Calculated properties

According to r²SCAN+D3(BJ)-ATM, orthorhombic Mg2GeO4 (001) (Fddd) (8.1 Å film) has a surface energy of 1.33 J/m2.
At the SOGGA level, rhombohedral Ba2NiCu (11-20) (R3m) (8.6 Å film) (remark: doubtful: it includes the strain energy of another functional's geometry) shows a surface energy of 0.60 J/m2.
At the r²SCAN+D3(BJ) level, orthorhombic Sr2Sn (001) (Pnma) (15.0 Å film) shows a surface energy of 0.67 J/m2.
At the LDA level, trigonal NiAuSnSb (11-20) (P3m1) (6.2 Å film) (remark: doubtful: it includes the strain energy of another functional's geometry) shows a surface energy of 1.21 J/m2.
According to LDA, the (101) surface of Zr4NiP (P4/mcc) (8.1 Å film) (remark: doubtful: it includes the strain energy of another functional's geometry) has a surface energy of 2.14 J/m2.
According to MACE-MPA-0 (machine-learned potential), cubic WSTe (001) (F-43m) (10.2 Å film) has a surface energy of 0.44 J/m2.
At the SOGGA level, rhombohedral CoCuSn4 (11-20) (R-3m) (6.6 Å film) (remark: doubtful: it includes the strain energy of another functional's geometry) shows a surface energy of 0.92 J/m2.
According to r²SCAN+SOC, hexagonal Sr3NBi (11-20) (P6_3/mmc) (14.5 Å film) (remark: doubtful: it includes the strain energy of another functional's geometry) has a surface energy of 0.68 J/m2.
At the PBEsol level, half-Heusler ZrPdGe (110) (F-43m) (6.5 Å film) shows a surface energy of 2.07 J/m2.
According to HSE06, monoclinic InBiS2 (010) (C2/m) (9.3 Å film) (remark: doubtful: it includes the strain energy of another functional's geometry) has a surface energy of 0.36 J/m2.
According to SevenNet-l3i5 (machine-learned potential), the (100) surface of MoCr3Rh4 (I4/mmm) (7.5 Å film) (remark: not the ground state) has a surface energy of 2.07 J/m2.
According to HSE06, monoclinic Y6AuSe5 (010) (C2/m) (18.2 Å film) (remark: doubtful: it includes the strain energy of another functional's geometry) has a surface energy of 0.89 J/m2.
At the r2SCAN level, rhombohedral YSiO (11-20) (R-3m) (7.5 Å film) shows a surface energy of 1.44 J/m2.
At the r²SCAN+SOC level, the (110) surface of Au2CuSn3 (Cmcm) (8.3 Å film) (remark: doubtful: it includes the strain energy of another functional's geometry) shows a surface energy of 0.75 J/m2.
According to PBEsol, the (100) surface of Ba2AgO4 (I4/mmm) (10.3 Å film) has a surface energy of 0.83 J/m2.
According to optPBE-vdW, the (10-10) surface of La3RhAl3Sn2 (P-62m) (6.4 Å film) (remark: doubtful: it includes the strain energy of another functional's geometry) has a surface energy of 0.90 J/m2.
At the PET-OMat-S+D3(BJ) (machine-learned potential) level, orthorhombic SrI2 (010) (Pbca) (7.6 Å film) shows a surface energy of 0.23 J/m2.
At the BEEF-vdW level, orthorhombic MgMnZn6 (010) (Amm2) (8.3 Å film) (remark: doubtful: it includes the strain energy of another functional's geometry) shows a surface energy of 0.87 J/m2.
According to r²SCAN+D3(BJ), orthorhombic BeZnS2 (100) (Pna2_1) (6.2 Å film) has a surface energy of 0.70 J/m2.
At the optB86b-vdW+U+SOC level, trigonal RbCrSe2 (11-20) (P-3m1) (3.8 Å film) (remark: doubtful: it includes the strain energy of another functional's geometry) shows a surface energy of 0.54 J/m2.
At the PBEsol level, tetragonal TaSe4 (110) (P4/mcc) (12.5 Å film) shows a surface energy of 0.18 J/m2.
At the SCAN level, rhombohedral RbNaTlBi (11-20) (R3m) (10.6 Å film) (remark: doubtful: it includes the strain energy of another functional's geometry) shows a surface energy of 0.29 J/m2.
At the HSE06 level, rhombohedral Sn4SbP2 (10-11) (R-3m) (10.5 Å film) (remark: doubtful: it includes the strain energy of another functional's geometry) shows a surface energy of 0.42 J/m2.
According to HSE06, tetragonal Hg2SnSiAs4 (100) (I-4) (6.0 Å film) (remark: doubtful: it includes the strain energy of another functional's geometry) has a surface energy of 0.43 J/m2.